Simulation summary

When a surface Cu atom (bonded to 9 Cu, and to I of the adsorbate; level with the adsorbate-free surface's top heavy atom; one of 8 alike) beside reacted GaI3 (split into GaI (on Cu) and 2 × I (on Cu)) on clean (111) surface of copper (coverage 1.14 per nm²) is calculated with r2SCAN on r2SCAN+rVV10 geometries (remark: other products may be lower), the Bader charge of Cu (ground state) is 0.06 e, the Bader charge of Cu (with the core hole, counting its charge) is 0.56 e and the range of the initial-state Cu 2p3/2 shifts over the like atoms (highest less lowest) is 0.12 eV.